Relaxed structures from a DFT study of Si on Hf's site next to Ta on Hf's site in HfO2 (P21/c)

They can include metastable forms and reference structures, such as a clean host or a free molecule. Learned potentials proposed many of the starting structures, and made any amorphous part.

A periodic cell (Hf46O96SiTa, charge +1), relaxed in HSE06:
144
Lattice="-4.2463 10.3485 -5.2284 4.2463 10.3485 5.2284 11.134 -5.1742 -5.2284" pbc="T T T"
Hf 7.73 7.54 -8.953
O 5.988 6.73 -8.108
O 6.63 9.102 -7.67
O 6.837 4.409 -7.371
O 8.558 1.714 -7.056
O 8.454 6.671 -7.106
O 3.438 6.939 -7.03
Hf -0.025 7.978 -6.758
Hf 5.159 2.878 -6.664
Ta 5.117 7.962 -6.745
Si 7.859 5.31 -6.371
Hf 7.333 0.233 -6.315
Hf 2.21 5.412 -6.307
Hf 2.22 10.553 -6.321
Hf 7.338 10.583 -6.307
O 9.116 4.307 -6.07
O 9.03 -0.893 -5.999
O 3.89 4.316 -6.012
O -1.214 9.447 -6.003
O 3.964 9.411 -6.033
O 9.031 9.436 -6.007
O 10.909 -3.844 -5.37
O 5.765 1.284 -5.35
O 10.859 6.491 -5.352
O 10.916 1.323 -5.344
O 0.62 6.511 -5.35
O 5.522 6.68 -5.339
O 0.665 11.669 -5.344
O 5.791 11.69 -5.331
O 10.91 11.667 -5.349
O 6.255 9.036 -5.151
O 1.125 9.023 -5.114
O 6.107 3.743 -4.984
O 7.906 5.913 -4.766
O 8.102 0.927 -4.461
O -2.154 11.263 -4.459
O 2.911 6.045 -4.423
O 2.99 11.222 -4.449
O 8.109 11.251 -4.415
Hf 9.774 -0.199 -4.128
Hf 9.81 4.941 -4.119
Hf 4.663 4.966 -4.142
Hf -0.453 10.142 -4.146
Hf 4.7 10.138 -4.133
Hf 9.799 10.141 -4.141
Hf 9.797 15.424 -4.085
Hf 6.859 7.511 -3.783
Hf 6.878 2.365 -3.678
Hf 12.044 2.371 -3.687
Hf 1.786 7.556 -3.703
Hf 12.026 7.551 -3.711
Hf 1.791 12.707 -3.704
Hf 12.097 12.69 -3.724
Hf 6.968 12.758 -3.66
O 8.606 8.586 -3.478
O 3.463 3.494 -3.373
O 8.593 3.503 -3.396
O -1.614 8.645 -3.403
O 3.489 8.659 -3.398
O 3.481 13.836 -3.393
O 8.546 -1.615 -3.337
O -1.705 13.814 -3.338
O 8.75 13.861 -3.335
O 10.445 6.427 -2.766
O 5.329 1.244 -2.72
O 10.47 1.268 -2.728
O 0.206 6.433 -2.731
O 5.337 6.427 -2.731
O 0.199 11.607 -2.728
O 5.383 11.613 -2.735
O 10.5 11.709 -2.724
O 5.362 16.793 -2.731
O 5.791 -1.255 -2.498
O 0.668 3.919 -2.494
O 10.923 3.925 -2.49
O 0.694 9.092 -2.488
O 5.825 9.074 -2.526
O 10.888 9.126 -2.511
O 0.644 14.235 -2.478
O 5.817 14.276 -2.494
O 5.793 3.906 -2.434
O 7.701 6.762 -1.975
O 2.53 1.678 -1.841
O 7.674 1.674 -1.812
O 12.783 1.719 -1.801
O 2.527 6.87 -1.815
O 12.756 6.891 -1.829
O 2.539 12.031 -1.835
O 7.69 12.096 -1.783
O 2.53 17.2 -1.839
Hf 9.333 7.959 -1.567
Hf -0.908 2.815 -1.533
Hf 4.229 2.8 -1.513
Hf 9.362 2.799 -1.51
Hf -0.837 7.927 -1.547
Hf 4.237 7.975 -1.527
Hf -0.908 13.139 -1.52
Hf 4.242 13.155 -1.529
Hf 1.34 0.219 -1.087
Hf 1.347 5.38 -1.077
Hf 6.463 5.38 -1.087
Hf 11.588 5.394 -1.08
Hf 1.338 10.566 -1.09
Hf 6.476 10.578 -1.097
Hf 1.329 15.726 -1.106
O 8.172 4.263 -0.763
O 3.03 9.448 -0.775
O 8.148 9.424 -0.811
O 3.035 14.618 -0.782
O 3.019 4.252 -0.743
O 13.309 4.324 -0.748
O 4.89 6.493 -0.116
O 10.002 6.506 -0.143
O 4.893 11.677 -0.126
O 0.211 3.848 0.134
O 10.522 3.853 0.138
O 0.203 9.018 0.143
O 5.359 9.022 0.115
O 10.484 9.016 0.105
O 0.224 14.182 0.106
O 5.363 14.197 0.11
O 5.353 3.841 0.153
O 0.22 19.383 0.231
O 2.086 6.056 0.807
O 7.238 6.097 0.756
O 12.306 6.082 0.797
O 2.072 11.244 0.782
O 7.217 11.235 0.776
O 2.094 16.41 0.771
Hf 3.778 4.939 1.114
Hf 8.932 4.965 1.086
Hf 3.792 10.135 1.091
Hf 8.916 10.127 1.078
Hf 3.812 15.299 1.08
Hf 6.013 7.539 1.525
Hf 11.134 7.586 1.52
Hf 6.029 12.717 1.525
O 7.716 8.654 1.828
O 2.586 13.843 1.83
O 2.598 8.666 1.856
O 4.451 6.417 2.5
O 4.445 11.61 2.487
O 4.916 9.082 2.765
Hf 3.343 8.003 3.748

A periodic cell (Hf46O96SiTa, net moment 1 μB), relaxed in HSE06:
144
Lattice="-4.2463 10.3485 -5.2284 4.2463 10.3485 5.2284 11.134 -5.1742 -5.2284" pbc="T T T"
Hf 7.729 7.564 -8.932
O 6.208 6.426 -7.9
O 6.699 3.919 -7.707
O 6.689 9.084 -7.732
O 8.563 6.825 -7.108
O 8.538 1.702 -7.046
O 3.391 6.879 -7.036
Hf 5.12 2.812 -6.766
Hf -0.007 7.964 -6.773
Hf 5.112 7.969 -6.744
Hf 7.359 0.205 -6.322
Hf 2.216 5.384 -6.313
Hf 7.335 5.389 -6.31
Hf 2.218 10.57 -6.319
Hf 7.362 10.587 -6.329
O -1.139 9.591 -6.052
O 9.07 -0.903 -6.019
O 3.916 4.278 -5.997
O 9.054 4.285 -6.016
O 9.04 9.443 -6.026
O 3.916 9.462 -6.013
O 5.78 1.326 -5.351
O 10.895 11.641 -5.365
O 5.776 11.678 -5.358
O 10.899 1.344 -5.343
O 0.649 6.499 -5.349
O 5.761 6.501 -5.318
O 10.931 6.501 -5.339
O 0.651 11.69 -5.336
O 10.781 -3.727 -5.213
O 6.24 3.844 -5.1
O 1.101 9.01 -5.097
O 6.244 9.019 -5.119
O 8.1 11.244 -4.456
O -2.117 11.265 -4.543
O 8.095 0.881 -4.44
O 2.957 6.042 -4.422
O 8.104 6.08 -4.449
O 2.96 11.231 -4.434
Hf 9.809 10.133 -4.153
Hf 9.842 15.327 -4.178
Hf 9.802 -0.221 -4.149
Hf 4.662 4.94 -4.125
Hf 9.799 4.96 -4.139
Hf -0.378 10.118 -4.081
Hf 4.681 10.141 -4.149
Hf 6.903 2.365 -3.711
Hf 12.027 2.382 -3.7
Hf 1.782 7.526 -3.695
Hf 6.899 7.549 -3.702
Hf 12.041 7.548 -3.692
Hf 1.782 12.731 -3.699
Hf 6.923 12.738 -3.709
Hf 12.013 12.72 -3.716
O 8.612 -1.703 -3.395
O 3.46 3.447 -3.375
O 8.603 3.475 -3.407
O -1.626 8.662 -3.426
O 3.475 8.662 -3.393
O 8.605 8.657 -3.404
O -1.646 13.821 -3.413
O 3.49 13.812 -3.411
O 8.609 13.84 -3.392
O 5.324 1.264 -2.73
O 10.468 1.258 -2.736
O 0.21 6.417 -2.73
O 5.323 6.431 -2.72
O 10.45 6.434 -2.732
O 0.215 11.594 -2.723
O 5.341 11.615 -2.746
O 10.462 11.601 -2.737
O 5.312 16.798 -2.721
O 5.801 -1.248 -2.493
O 0.683 3.885 -2.491
O 5.798 3.919 -2.489
O 10.916 3.919 -2.498
O 0.7 9.086 -2.479
O 5.803 9.092 -2.501
O 10.936 9.087 -2.506
O 0.677 14.251 -2.5
O 5.801 14.279 -2.499
O 2.498 1.653 -1.792
O 7.647 1.7 -1.826
O 12.804 1.728 -1.842
O 2.524 6.889 -1.817
O 7.647 6.882 -1.822
O 12.76 6.884 -1.819
O 2.523 12.049 -1.816
O 7.658 12.052 -1.833
O 2.493 17.289 -1.793
Hf -0.871 2.743 -1.508
Hf 4.257 2.825 -1.521
Hf 9.358 2.807 -1.527
Hf -0.902 7.973 -1.522
Hf 4.234 7.977 -1.532
Hf 9.363 7.978 -1.532
Hf -0.899 13.146 -1.537
Hf 4.234 13.146 -1.535
Hf 1.327 5.382 -1.087
Hf 6.465 5.405 -1.074
Hf 11.582 5.392 -1.08
Hf 1.348 10.561 -1.062
Hf 6.471 10.571 -1.109
Hf 1.327 15.74 -1.092
Si 1.894 0.382 -0.899
O 3.05 4.293 -0.795
O 8.165 4.292 -0.792
O 13.277 4.302 -0.799
O 8.167 9.459 -0.789
O 3.056 14.651 -0.81
O 3.073 9.479 -0.722
O 4.896 6.536 -0.112
O 9.996 6.509 -0.113
O 4.87 11.629 -0.148
O 10.478 3.844 0.112
O 0.277 3.898 0.122
O 5.363 3.855 0.116
O 0.237 9.025 0.116
O 10.493 9.019 0.114
O 5.335 9.071 0.113
O 0.237 14.184 0.108
O 5.355 14.156 0.116
O 0.148 19.273 0.165
O 7.197 6.05 0.809
O 12.302 6.043 0.804
O 2.102 6.096 0.781
O 2.129 11.201 0.812
O 7.206 11.24 0.78
O 2.086 16.408 0.786
Hf 3.785 4.963 1.095
Hf 8.915 4.969 1.085
Ta 3.814 10.119 1.123
Hf 8.918 10.138 1.081
Hf 3.777 15.293 1.09
Hf 11.155 7.544 1.525
Hf 5.998 7.578 1.534
Hf 5.974 12.686 1.513
O 7.735 8.645 1.819
O 2.552 8.775 1.806
O 2.582 13.836 1.818
O 4.303 11.634 2.298
O 4.456 6.415 2.5
O 4.822 9.061 2.547
Hf 3.399 8.041 3.718

A periodic cell (Hf46O96SiTa, charge -1), relaxed in HSE06:
144
Lattice="-4.2463 10.3485 -5.2284 4.2463 10.3485 5.2284 11.134 -5.1742 -5.2284" pbc="T T T"
Hf 7.742 7.536 -8.941
O 6.208 6.413 -7.868
O 6.693 3.912 -7.688
O 6.684 9.085 -7.733
O 8.559 6.829 -7.095
O 8.536 1.696 -7.042
O 3.387 6.885 -7.029
Hf 5.116 2.815 -6.758
Hf -0.016 7.992 -6.759
Hf 5.115 7.968 -6.747
Hf 7.363 0.199 -6.318
Hf 2.208 5.391 -6.309
Hf 7.329 5.387 -6.304
Hf 2.213 10.567 -6.311
Hf 7.358 10.581 -6.332
O -1.045 9.634 -6.059
O 9.076 -0.911 -6.021
O 3.917 4.29 -6
O 9.048 4.283 -6.018
O 9.036 9.441 -6.023
O 3.924 9.468 -6.018
O 10.89 11.614 -5.375
O 5.779 11.676 -5.363
O 5.784 1.325 -5.35
O 10.895 1.342 -5.348
O 0.64 6.509 -5.345
O 5.759 6.508 -5.306
O 10.914 6.495 -5.347
O 0.68 11.712 -5.331
O 10.664 -3.673 -5.134
O 6.235 3.844 -5.094
O 1.144 9.019 -5.084
O 6.25 9.019 -5.123
O 11.193 14.042 -5.02
O 8.099 11.243 -4.455
O -2.107 11.298 -4.543
O 8.099 0.871 -4.437
O 2.953 6.052 -4.422
O 8.097 6.072 -4.439
O 2.977 11.24 -4.435
Hf 9.812 -0.235 -4.152
Hf 4.682 10.141 -4.155
Hf 9.81 10.131 -4.156
Hf 9.822 15.328 -4.163
Hf 4.662 4.949 -4.125
Hf 9.796 4.958 -4.141
Hf -0.42 10.141 -4.115
Hf 6.904 2.361 -3.71
Hf 12.021 2.387 -3.703
Hf 1.775 7.54 -3.695
Hf 6.897 7.55 -3.7
Hf 12.04 7.544 -3.696
Hf 1.783 12.732 -3.7
Hf 6.92 12.737 -3.707
Hf 12.004 12.709 -3.711
O 8.608 -1.708 -3.395
O 3.47 3.466 -3.394
O 8.603 3.469 -3.412
O -1.641 8.66 -3.435
O 3.48 8.665 -3.393
O 8.605 8.652 -3.408
O -1.65 13.841 -3.403
O 3.494 13.813 -3.409
O 8.591 13.843 -3.375
O 5.344 11.614 -2.752
O 5.333 1.263 -2.733
O 10.465 1.255 -2.739
O 0.207 6.416 -2.73
O 5.319 6.436 -2.714
O 10.444 6.434 -2.737
O 0.218 11.605 -2.726
O 10.455 11.596 -2.734
O 5.312 16.793 -2.72
O 5.802 -1.249 -2.494
O 0.681 3.884 -2.49
O 5.809 3.925 -2.493
O 10.899 3.921 -2.495
O 0.684 9.089 -2.483
O 5.809 9.094 -2.515
O 10.934 9.087 -2.505
O 0.683 14.248 -2.496
O 5.801 14.277 -2.493
O 2.557 1.697 -1.813
O 7.648 1.7 -1.826
O 12.798 1.725 -1.84
O 2.521 6.9 -1.815
O 7.641 6.886 -1.818
O 12.752 6.881 -1.818
O 2.529 12.043 -1.819
O 7.658 12.053 -1.833
O 2.479 17.31 -1.787
Hf -0.864 2.723 -1.502
Hf 4.253 2.824 -1.524
Hf 9.352 2.804 -1.527
Hf -0.904 7.975 -1.53
Hf 4.236 7.98 -1.536
Hf 9.361 7.98 -1.532
Hf -0.9 13.147 -1.54
Hf 4.237 13.145 -1.53
Hf 1.328 5.383 -1.088
Hf 6.46 5.401 -1.071
Hf 11.571 5.392 -1.08
Hf 1.333 10.563 -1.075
Hf 6.47 10.569 -1.115
Hf 1.328 15.743 -1.097
Si 1.799 0.348 -0.988
O 3.064 4.318 -0.801
O 8.164 4.294 -0.795
O 13.255 4.306 -0.792
O 8.174 9.463 -0.793
O 3.058 14.651 -0.809
O 3.061 9.474 -0.728
O 4.879 11.629 -0.163
O 4.896 6.545 -0.112
O 9.981 6.512 -0.117
O 10.469 3.84 0.115
O 0.299 3.899 0.118
O 5.368 3.87 0.126
O 0.225 9.022 0.109
O 10.493 9.017 0.115
O 5.351 9.078 0.08
O 0.235 14.174 0.107
O 5.356 14.161 0.122
O 7.195 6.043 0.813
O 12.263 6.022 0.82
O 2.103 6.109 0.779
O 2.104 11.203 0.795
O 7.214 11.241 0.771
O 2.081 16.402 0.787
Hf 3.784 4.965 1.097
Hf 8.915 4.97 1.09
Ta 3.801 10.119 1.106
Hf 8.917 10.138 1.084
Hf 3.777 15.287 1.095
Hf 11.147 7.542 1.531
Hf 5.993 7.58 1.524
Hf 5.993 12.681 1.531
O 7.732 8.645 1.813
O 2.486 8.812 1.824
O 2.574 13.837 1.82
O 4.275 11.64 2.255
O 4.455 6.404 2.5
O 4.761 9.011 2.469
Hf 3.375 8.045 3.717

A periodic cell (Hf46O96SiTa, charge +1), relaxed in DD-r2SCAN (22% exact exchange):
144
Lattice="-4.2408 10.328 -5.2028 4.2408 10.328 5.2028 11.0645 -5.164 -5.2028" pbc="T T T"
Hf 7.664 7.527 -8.913
O 5.929 6.712 -8.063
O 6.58 9.084 -7.644
O 6.791 4.399 -7.354
O 8.379 6.67 -7.062
O 8.477 1.734 -7.007
O 3.386 6.943 -6.983
Ta 5.07 7.947 -6.716
Hf -0.043 7.96 -6.727
Hf 5.115 2.867 -6.639
Hf 7.276 0.23 -6.288
Si 7.798 5.3 -6.345
Hf 2.179 5.398 -6.279
Hf 2.187 10.53 -6.293
Hf 7.281 10.559 -6.281
O 9.063 4.315 -6.059
O 8.981 -0.871 -5.991
O 3.868 4.326 -6.004
O -1.214 9.447 -5.993
O 3.935 9.411 -6.019
O 8.977 9.432 -5.995
O 10.833 -3.834 -5.342
O 5.713 1.283 -5.323
O 10.839 1.324 -5.316
O 0.596 6.501 -5.321
O 10.783 6.482 -5.324
O 5.477 6.665 -5.316
O 0.639 11.649 -5.317
O 10.831 11.647 -5.32
O 5.74 11.668 -5.304
O 1.11 9.004 -5.097
O 6.211 9.014 -5.134
O 6.076 3.737 -4.976
O 7.845 5.89 -4.739
O 8.037 0.909 -4.428
O 2.875 6.017 -4.391
O -2.168 11.226 -4.427
O 2.949 11.185 -4.415
O 8.041 11.209 -4.381
Hf 9.716 -0.194 -4.113
Hf 9.748 4.936 -4.103
Hf 4.634 4.96 -4.13
Hf -0.462 10.126 -4.129
Hf 4.665 10.122 -4.115
Hf 9.74 10.124 -4.122
Hf 9.739 15.394 -4.066
Hf 6.815 7.499 -3.769
Hf 6.831 2.364 -3.665
Hf 11.971 2.371 -3.673
Hf 1.765 7.543 -3.689
Hf 11.953 7.54 -3.696
Hf 1.768 12.687 -3.689
Hf 12.021 12.673 -3.706
Hf 6.921 12.735 -3.647
O 8.567 8.552 -3.48
O 3.45 3.471 -3.379
O 8.55 3.483 -3.397
O -1.605 8.612 -3.405
O 3.473 8.626 -3.4
O 3.464 13.794 -3.393
O 8.502 -1.624 -3.339
O -1.697 13.774 -3.339
O 8.709 13.815 -3.34
O 5.287 1.241 -2.707
O 10.403 1.264 -2.714
O 0.19 6.419 -2.716
O 5.296 6.413 -2.718
O 10.381 6.412 -2.75
O 0.182 11.583 -2.714
O 5.34 11.59 -2.719
O 10.432 11.679 -2.71
O 5.319 16.759 -2.715
O 5.76 -1.25 -2.494
O 0.663 3.913 -2.491
O 10.867 3.919 -2.485
O 0.687 9.076 -2.483
O 5.796 9.058 -2.521
O 10.834 9.108 -2.507
O 0.638 14.209 -2.474
O 5.786 14.25 -2.49
O 5.763 3.901 -2.435
O 7.649 6.76 -1.957
O 2.498 1.693 -1.821
O 7.619 1.687 -1.793
O 12.701 1.733 -1.78
O 2.496 6.874 -1.794
O 12.675 6.896 -1.807
O 2.506 12.026 -1.813
O 7.635 12.087 -1.763
O 2.497 17.185 -1.816
Hf 9.285 7.94 -1.561
Hf -0.907 2.806 -1.53
Hf 4.204 2.793 -1.511
Hf 9.312 2.791 -1.505
Hf -0.839 7.911 -1.541
Hf 4.213 7.956 -1.523
Hf -0.91 13.11 -1.517
Hf 4.217 13.127 -1.524
Hf 1.327 0.216 -1.085
Hf 1.333 5.367 -1.076
Hf 6.425 5.366 -1.085
Hf 11.528 5.38 -1.079
Hf 1.325 10.542 -1.088
Hf 6.438 10.553 -1.096
Hf 1.315 15.692 -1.102
O 3.014 4.262 -0.759
O 8.139 4.27 -0.775
O 13.253 4.331 -0.763
O 3.024 9.448 -0.791
O 8.117 9.42 -0.826
O 3.028 14.609 -0.796
O 4.857 6.483 -0.113
O 9.947 6.495 -0.14
O 4.861 11.657 -0.124
O 0.216 3.839 0.124
O 5.332 3.833 0.142
O 10.475 3.843 0.129
O 0.207 9.001 0.133
O 5.339 9.003 0.106
O 10.439 8.998 0.095
O 0.227 14.153 0.097
O 5.342 14.169 0.101
O 0.226 19.344 0.218
O 2.063 6.028 0.815
O 7.191 6.069 0.765
O 12.235 6.052 0.807
O 2.05 11.205 0.792
O 7.169 11.195 0.784
O 2.07 16.363 0.784
Hf 3.763 4.934 1.105
Hf 8.892 4.958 1.079
Hf 3.777 10.119 1.082
Hf 8.875 10.11 1.07
Hf 3.796 15.273 1.072
Hf 5.984 7.529 1.515
Hf 11.08 7.572 1.508
Hf 6.002 12.697 1.513
O 2.602 8.632 1.827
O 7.694 8.619 1.801
O 2.59 13.797 1.801
O 4.426 6.404 2.491
O 4.423 11.586 2.477
O 4.905 9.066 2.742
Hf 3.339 7.983 3.725

A periodic cell (Hf46O96SiTa, net moment 1 μB), relaxed in DD-r2SCAN (22% exact exchange):
144
Lattice="-4.2408 10.328 -5.2028 4.2408 10.328 5.2028 11.0645 -5.164 -5.2028" pbc="T T T"
Hf 7.666 7.552 -8.89
O 6.15 6.412 -7.86
O 6.651 3.913 -7.674
O 6.639 9.069 -7.697
O 8.49 6.827 -7.058
O 8.463 1.717 -6.995
O 3.341 6.884 -6.985
Hf 5.078 2.804 -6.732
Hf -0.027 7.947 -6.738
Hf 5.069 7.951 -6.711
Hf 7.303 0.203 -6.291
Hf 2.185 5.37 -6.283
Hf 7.279 5.375 -6.279
Hf 2.187 10.545 -6.288
Hf 7.306 10.563 -6.297
O 9.02 -0.883 -6.005
O 3.892 4.288 -5.984
O 9.006 4.295 -6.002
O 8.991 9.441 -6.011
O 3.893 9.463 -6.001
O -1.138 9.588 -6.038
O 5.73 1.326 -5.319
O 10.824 1.343 -5.311
O 0.624 6.49 -5.317
O 5.711 6.49 -5.288
O 10.856 6.489 -5.308
O 10.821 11.62 -5.333
O 0.626 11.669 -5.305
O 5.725 11.657 -5.326
O 10.707 -3.716 -5.186
O 6.2 3.835 -5.079
O 1.088 8.992 -5.078
O 6.205 9 -5.098
O -2.13 11.228 -4.512
O 8.029 0.861 -4.401
O 2.915 6.012 -4.383
O 8.038 6.05 -4.41
O 2.917 11.188 -4.394
O 8.034 11.204 -4.417
Hf 9.785 15.3 -4.159
Hf 9.744 -0.217 -4.127
Hf 4.629 4.934 -4.105
Hf 9.741 4.954 -4.118
Hf -0.386 10.102 -4.061
Hf 4.647 10.125 -4.128
Hf 9.751 10.117 -4.132
Hf 6.857 2.364 -3.692
Hf 11.955 2.38 -3.681
Hf 1.761 7.516 -3.678
Hf 6.853 7.538 -3.683
Hf 11.969 7.537 -3.676
Hf 1.761 12.709 -3.682
Hf 6.876 12.717 -3.691
Hf 11.943 12.699 -3.699
O 8.572 -1.717 -3.393
O 3.445 3.425 -3.373
O 8.564 3.45 -3.406
O -1.616 8.631 -3.424
O 3.462 8.626 -3.394
O 8.566 8.621 -3.403
O -1.635 13.777 -3.413
O 3.477 13.764 -3.412
O 8.57 13.796 -3.391
O 5.283 1.26 -2.711
O 10.401 1.255 -2.717
O 0.194 6.405 -2.712
O 5.283 6.416 -2.702
O 10.385 6.42 -2.714
O 0.2 11.57 -2.704
O 5.3 11.59 -2.727
O 10.396 11.578 -2.719
O 5.272 16.763 -2.703
O 5.772 -1.244 -2.485
O 0.678 3.882 -2.484
O 5.769 3.913 -2.482
O 10.862 3.914 -2.49
O 0.696 9.071 -2.472
O 5.773 9.077 -2.493
O 10.881 9.072 -2.499
O 0.673 14.226 -2.493
O 5.772 14.252 -2.492
O 2.469 1.666 -1.767
O 7.59 1.717 -1.799
O 12.725 1.739 -1.818
O 2.493 6.894 -1.793
O 7.59 6.889 -1.795
O 12.679 6.89 -1.795
O 2.492 12.045 -1.79
O 7.601 12.048 -1.807
O 2.461 17.276 -1.767
Hf -0.87 2.736 -1.502
Hf 4.234 2.817 -1.513
Hf 9.309 2.799 -1.518
Hf -0.9 7.955 -1.514
Hf 4.21 7.959 -1.524
Hf 9.315 7.96 -1.523
Hf -0.896 13.118 -1.528
Hf 4.211 13.117 -1.527
Hf 1.316 5.37 -1.083
Hf 6.428 5.391 -1.069
Hf 11.521 5.379 -1.075
Hf 1.337 10.537 -1.057
Hf 6.435 10.547 -1.104
Hf 1.317 15.707 -1.087
Si 1.884 0.383 -0.895
O 3.045 4.302 -0.807
O 8.136 4.304 -0.805
O 13.222 4.311 -0.811
O 8.139 9.46 -0.802
O 3.054 14.644 -0.825
O 3.068 9.478 -0.735
O 4.865 6.524 -0.107
O 9.941 6.498 -0.107
O 4.839 11.606 -0.141
O 5.344 3.845 0.11
O 10.433 3.835 0.107
O 0.281 3.888 0.117
O 0.243 9.005 0.111
O 10.449 8.999 0.108
O 5.316 9.051 0.107
O 5.335 14.127 0.11
O 0.243 14.155 0.102
O 0.156 19.234 0.159
O 7.15 6.018 0.824
O 12.234 6.014 0.816
O 2.083 6.067 0.792
O 2.111 11.164 0.823
O 7.161 11.2 0.793
O 2.067 16.359 0.798
Hf 3.772 4.957 1.09
Hf 8.876 4.963 1.081
Ta 3.8 10.104 1.119
Hf 8.88 10.121 1.076
Hf 3.765 15.267 1.085
Hf 11.104 7.532 1.517
Hf 5.973 7.566 1.526
Hf 5.949 12.665 1.507
O 7.715 8.611 1.794
O 2.557 8.739 1.781
O 2.586 13.793 1.791
O 4.283 11.612 2.296
O 4.435 6.404 2.491
O 4.81 9.047 2.533
Hf 3.396 8.022 3.7

A periodic cell (Hf46O96SiTa, charge -1), relaxed in DD-r2SCAN (22% exact exchange):
144
Lattice="-4.2408 10.328 -5.2028 4.2408 10.328 5.2028 11.0645 -5.164 -5.2028" pbc="T T T"
Hf 7.68 7.525 -8.9
O 6.151 6.399 -7.83
O 6.647 3.907 -7.657
O 6.636 9.069 -7.7
O 8.463 1.712 -6.992
O 8.488 6.831 -7.048
O 3.339 6.89 -6.979
Hf 5.075 2.807 -6.726
Hf -0.032 7.973 -6.725
Hf 5.073 7.95 -6.715
Hf 7.308 0.197 -6.288
Hf 2.179 5.377 -6.279
Hf 7.275 5.374 -6.275
Hf 2.184 10.543 -6.282
Hf 7.302 10.556 -6.302
O 9.027 -0.892 -6.008
O 3.895 4.301 -5.988
O 9.001 4.293 -6.006
O 8.987 9.438 -6.009
O 3.903 9.47 -6.007
O -1.034 9.638 -6.047
O 5.735 1.325 -5.32
O 10.821 1.341 -5.318
O 0.617 6.499 -5.315
O 5.711 6.497 -5.278
O 10.84 6.485 -5.316
O 10.817 11.591 -5.345
O 0.658 11.692 -5.3
O 5.73 11.655 -5.331
O 10.593 -3.661 -5.11
O 6.197 3.835 -5.075
O 1.133 8.998 -5.065
O 6.212 8.999 -5.104
O 11.128 14.01 -5.001
O -2.117 11.261 -4.514
O 8.034 0.852 -4.4
O 2.913 6.021 -4.383
O 8.032 6.041 -4.4
O 2.936 11.197 -4.396
O 8.035 11.204 -4.417
Hf 9.754 -0.231 -4.132
Hf 4.631 4.943 -4.105
Hf 9.739 4.952 -4.121
Hf -0.423 10.125 -4.095
Hf 4.651 10.125 -4.135
Hf 9.753 10.115 -4.136
Hf 9.767 15.3 -4.146
Hf 6.859 2.36 -3.693
Hf 11.949 2.385 -3.686
Hf 1.757 7.528 -3.678
Hf 6.853 7.539 -3.683
Hf 11.969 7.534 -3.68
Hf 1.764 12.711 -3.683
Hf 6.875 12.716 -3.69
Hf 11.936 12.687 -3.694
O 8.569 -1.721 -3.394
O 3.459 3.441 -3.394
O 8.566 3.444 -3.413
O -1.629 8.628 -3.436
O 3.469 8.628 -3.395
O 8.568 8.616 -3.408
O -1.637 13.797 -3.404
O 3.485 13.765 -3.412
O 8.553 13.8 -3.374
O 5.294 1.26 -2.715
O 10.398 1.251 -2.72
O 0.193 6.404 -2.713
O 5.282 6.421 -2.698
O 10.379 6.42 -2.719
O 0.205 11.581 -2.708
O 5.305 11.59 -2.734
O 10.391 11.574 -2.717
O 5.273 16.759 -2.702
O 5.775 -1.244 -2.488
O 0.678 3.881 -2.485
O 5.783 3.921 -2.487
O 10.846 3.915 -2.488
O 0.682 9.074 -2.477
O 5.78 9.08 -2.508
O 10.88 9.072 -2.5
O 0.681 14.224 -2.491
O 5.773 14.251 -2.487
O 2.529 1.714 -1.786
O 7.592 1.718 -1.8
O 12.719 1.736 -1.817
O 2.492 6.906 -1.791
O 7.586 6.895 -1.791
O 12.673 6.887 -1.796
O 2.5 12.04 -1.794
O 7.602 12.05 -1.806
O 2.448 17.3 -1.76
Hf -0.862 2.717 -1.498
Hf 4.234 2.817 -1.516
Hf 9.306 2.796 -1.519
Hf -0.901 7.957 -1.523
Hf 4.214 7.963 -1.529
Hf 9.315 7.962 -1.525
Hf -0.896 13.12 -1.533
Hf 4.216 13.116 -1.523
Hf 1.32 5.371 -1.085
Hf 6.426 5.388 -1.068
Hf 11.512 5.38 -1.076
Hf 1.324 10.54 -1.071
Hf 6.436 10.546 -1.11
Hf 1.319 15.711 -1.094
Si 1.803 0.348 -0.985
O 3.062 4.328 -0.815
O 8.138 4.307 -0.809
O 13.202 4.315 -0.805
O 8.148 9.465 -0.807
O 3.059 14.645 -0.827
O 3.058 9.473 -0.742
O 4.85 11.607 -0.158
O 4.867 6.534 -0.108
O 9.928 6.502 -0.112
O 10.426 3.831 0.109
O 0.304 3.89 0.112
O 5.351 3.861 0.119
O 0.232 9.003 0.103
O 10.451 8.998 0.108
O 5.334 9.057 0.074
O 0.243 14.146 0.099
O 5.339 14.13 0.115
O 7.149 6.012 0.828
O 12.196 5.994 0.83
O 2.085 6.08 0.789
O 2.087 11.167 0.804
O 7.17 11.201 0.783
O 2.064 16.352 0.797
Hf 3.773 4.96 1.09
Hf 8.878 4.965 1.085
Ta 3.788 10.104 1.1
Hf 8.881 10.122 1.079
Hf 3.766 15.262 1.087
Hf 11.097 7.531 1.522
Hf 5.97 7.569 1.515
Hf 5.969 12.659 1.523
O 7.714 8.611 1.787
O 2.488 8.778 1.798
O 2.579 13.796 1.792
O 4.255 11.619 2.25
O 4.435 6.392 2.49
O 4.747 8.995 2.452
Hf 3.374 8.025 3.698
